[DFT (r2SCAN)] Al5O8 (#186): mean Al on-site force constant = 296 N/m, mean O on-site force constant = 271 N/m
[DFT (r2SCAN)] PtRhF6 (#2): mean Pt on-site force constant = 475 N/m, mean Rh on-site force constant = 548 N/m, mean F on-site force constant = 151 N/m
[r2SCAN+U] SrMoSbO6 (#163): mean Sr on-site force constant = 81 N/m, mean Mo on-site force constant = 523 N/m, mean Sb on-site force constant = 579 N/m, mean O on-site force constant = 213 N/m
[DFT (r2SCAN)] Cu2MgSnSe4 (I-42m): mean Cu on-site force constant = 58 N/m, mean Mg on-site force constant = 91 N/m, mean Sn on-site force constant = 175 N/m, mean Se on-site force constant = 123 N/m
[r2SCAN+rVV10] Sn(SCN)F (#62): mean Sn on-site force constant = 115 N/m, mean C on-site force constant = 754 N/m, mean N on-site force constant = 605 N/m, mean S on-site force constant = 224 N/m, mean F on-site force constant = 71 N/m
[DFT (r2SCAN)] Mg2CdO3 (Cc): mean Mg on-site force constant = 210 N/m, mean Cd on-site force constant = 158 N/m, mean O on-site force constant = 193 N/m
[r2SCAN+U] Cs2KMoF6 (#225): mean Cs on-site force constant = 27 N/m, mean K on-site force constant = 69 N/m, mean Mo on-site force constant = 452 N/m, mean F on-site force constant = 90 N/m
[DFT (r2SCAN)] Sc6NbO12 (R-3): mean Sc on-site force constant = 175 N/m, mean Nb on-site force constant = 166 N/m, mean O on-site force constant = 177 N/m
[r2SCAN+rVV10] SrYAgTe2Se (#63): mean Ag on-site force constant = 60 N/m, mean Sr on-site force constant = 48 N/m, mean Y on-site force constant = 91 N/m, mean Te on-site force constant = 85 N/m, mean Se on-site force constant = 93 N/m
[DFT (r2SCAN)] VSbO4 (#14): mean V on-site force constant = 305 N/m, mean Sb on-site force constant = 546 N/m, mean O on-site force constant = 237 N/m
[DFT (r2SCAN)] YAg2F5 (Pnma): mean Ag on-site force constant = 53 N/m, mean Y on-site force constant = 270 N/m, mean F on-site force constant = 81 N/m
[DFT (r2SCAN)] WRu3 (#59): mean W on-site force constant = 188 N/m, mean Ru on-site force constant = 217 N/m
[r2SCAN+rVV10] BaSrAg2As2 (#164): mean Ba on-site force constant = 65 N/m, mean Sr on-site force constant = 64 N/m, mean Ag on-site force constant = 69 N/m, mean As on-site force constant = 92 N/m
[DFT (r2SCAN)] CaIn2O4 (#63): mean Ca on-site force constant = 134 N/m, mean In on-site force constant = 262 N/m, mean O on-site force constant = 163 N/m
[DFT (r2SCAN)] Pr3Sb5O12 (#217): mean Pr on-site force constant = 222 N/m, mean Sb on-site force constant = 307 N/m, mean O on-site force constant = 173 N/m
[r2SCAN+U] CuCrO2 (R-3m): mean Cu on-site force constant = 170 N/m, mean Cr on-site force constant = 367 N/m, mean O on-site force constant = 266 N/m
[r2SCAN+rVV10] TlF (Pbcm): mean Tl on-site force constant = 57 N/m, mean F on-site force constant = 40 N/m
[DFT (r2SCAN)] CaAu (#63): mean Ca on-site force constant = 58 N/m, mean Au on-site force constant = 58 N/m
[DFT (r2SCAN)] TiNb(PO4)3 (#161): mean Ti on-site force constant = 390 N/m, mean Nb on-site force constant = 569 N/m, mean P on-site force constant = 983 N/m, mean O on-site force constant = 358 N/m
[DFT (r2SCAN)] Gd2Hf2O5S2 (#139): mean Gd on-site force constant = 150 N/m, mean Hf on-site force constant = 434 N/m, mean O on-site force constant = 210 N/m, mean S on-site force constant = 113 N/m
[DFT (r2SCAN)] filled skutterudite SrFe4Sb12: mean Sr on-site force constant = 52 N/m, mean Fe on-site force constant = 177 N/m, mean Sb on-site force constant = 117 N/m
[r2SCAN+rVV10] Sn2Te5 (#12): mean Sn on-site force constant = 83 N/m, mean Te on-site force constant = 70 N/m
[r2SCAN+rVV10] CuCdCl4·4H2O (#2): mean Cu on-site force constant = 184 N/m, mean Cd on-site force constant = 90 N/m, mean O on-site force constant = 574 N/m, mean H on-site force constant = 258 N/m, mean Cl on-site force constant = 65 N/m
[DFT (r2SCAN)] BaTm2ZnO5 (#62): mean Ba on-site force constant = 105 N/m, mean Tm on-site force constant = 249 N/m, mean Zn on-site force constant = 187 N/m, mean O on-site force constant = 156 N/m